Computed values

| crystal | system | theory | remark | result |
|---|---|---|---|---|
| clean TiN(100) | ordered monolayer of the alcohol C10H5F17O (R-OH → RO* + ½ H2, R = 1H,1H,2H,2H-perfluorodecyl), grafting density 2.8 molecules/nm², 1 per simulation cell | optB88-vdW on rev-vdW-DF2 geometries | not checked against measurements | SAM formation energy per molecule vs the unfunctionalized surface and gas-phase precursor (negative if exothermic) -2.44 eV |
| bare monoclinic ZrO2(001) | ordered monolayer of the carboxylic acid C11H5F17O2 (R-COOH → RCOO* + H*, R = 1H,1H,2H,2H-perfluorodecyl, H* on a surface anion), 2.48 molecules per nm², 2 per cell | BEEF-vdW on rev-vdW-DF2 geometries | not checked against measurements; the surface may rebuild to a lower form; includes a rearrangement of the surface | SAM formation energy per molecule vs the unfunctionalized surface and gas-phase precursor (negative if exothermic) -2.72 eV |
| clean GaN(101̄0) | ordered monolayer of the carboxylic acid C12H25NO2 (R-COOH → RCOO* + H*, R = 11-aminoundecyl, H* on a surface anion), grafting density 4.06 molecules/nm², 2 per simulation cell | BEEF-vdW on rev-vdW-DF2 geometries | not checked against measurements | SAM formation energy per molecule vs the unfunctionalized surface and gas-phase precursor (negative if exothermic) -3.58 eV |
| unpassivated (101̄0) face of wurtzite ZnO | ordered monolayer of the amine C8H19N (R-NH2 → RNH2*, R = octyl), grafting density 2.98 molecules/nm², 1 per simulation cell | optB88-vdW on rev-vdW-DF2 geometries | not checked against measurements | SAM formation energy per molecule vs the unfunctionalized surface and gas-phase precursor (negative if exothermic) -2.41 eV |
| clean rutile SnO₂ (110) surface | ordered monolayer of the thiol C12H23F3S (R-SH → RS* + H*, R = 12,12,12-trifluorododecyl, H* on a surface anion), grafting density 4.66 molecules/nm², 2 per simulation cell | rev-vdW-DF2 | not checked against measurements; sensitive to the slab's thickness | SAM formation energy per molecule vs the unfunctionalized surface and gas-phase precursor (negative if exothermic) -2.09 eV; areal reaction energy ΔE/A (uncoated surface and gas as reference, ΔE < 0 favorable) -9.8 eV/nm² |
| clean rutile TiO₂ (110) surface | ordered monolayer of C6H6O (R-OH → RO* + H*, R = phenyl, H* on a surface anion), grafting density 5.23 molecules/nm², 2 per simulation cell | BEEF-vdW on rev-vdW-DF2 geometries | not checked against measurements; sensitive to the slab's thickness; not every molecule is bonded to the surface; protons moved, so the layer isn't quite the equation's product | SAM formation energy per molecule vs the unfunctionalized surface and gas-phase precursor (negative if exothermic) -0.75 eV |
| Al₂O₃(11̄02) (α phase, clean surface) | ordered monolayer of the alcohol C4H10O (R-OH → RO* + H*, R = butyl, H* on a surface anion), grafting density 2.74 molecules/nm², 2 per simulation cell | optB88-vdW on rev-vdW-DF2 geometries | not checked against measurements; protons moved, so the layer isn't quite the equation's product | SAM formation energy per molecule vs the unfunctionalized surface and gas-phase precursor (negative if exothermic) -2.30 eV |
| Ir(111) (clean surface) | ordered monolayer of the thiol C11H22S (R-SH → RS* + ½ H2, R = undec-10-enyl), grafting density 3.93 molecules/nm², 1 per simulation cell | r2SCAN+rVV10 on rev-vdW-DF2 geometries | not checked against measurements; a thicker slab probably binds a little more strongly | SAM formation energy per molecule vs the unfunctionalized surface and gas-phase precursor (negative if exothermic) -2.78 eV |
| Pt(111) (clean surface) | ordered monolayer of the carboxylic acid C3H6O2 (R-COOH → RCOO* + ½ H2, R = ethyl), grafting density 4.28 molecules/nm², 2 per simulation cell | rev-vdW-DF2 | not checked against measurements | SAM formation energy per molecule vs the unfunctionalized surface and gas-phase precursor (negative if exothermic) -0.44 eV; areal reaction energy ΔE/A (uncoated surface and gas as reference, ΔE < 0 favorable) -1.9 eV/nm²; Φ_bare 5.99 eV |
| Rh(111) (clean surface) | ordered monolayer of the phosphonic acid C12H24F3O3P (R-PO(OH)2 → RPO3H* + ½ H2, R = 12,12,12-trifluorododecyl), grafting density 4.6 molecules/nm², 2 per simulation cell | r2SCAN+rVV10 on rev-vdW-DF2 geometries | not checked against measurements | SAM formation energy per molecule vs the unfunctionalized surface and gas-phase precursor (negative if exothermic) -2.71 eV; Φ_bare 5.25 eV |
| bare Al(111) | ordered monolayer of the alkyne C8H6 (R-C≡CH → RCC* + ½ H2, R = phenyl), 4.15 molecules per nm², 2 per cell | r2SCAN+rVV10 on rev-vdW-DF2 geometries | not checked against measurements; a thicker slab binds a little more weakly | SAM formation energy per molecule vs the unfunctionalized surface and gas-phase precursor (negative if exothermic) -1.02 eV |
| bare Ru(10-10) | ordered monolayer of the carboxylic acid C9H18O2 (R-COOH → RCOO* + ½ H2, R = octyl), 3.49 molecules per nm², 2 per cell | r2SCAN+rVV10 on rev-vdW-DF2 geometries | not checked against measurements | SAM formation energy per molecule vs the unfunctionalized surface and gas-phase precursor (negative if exothermic) -2.52 eV; Φ_bare 4.83 eV |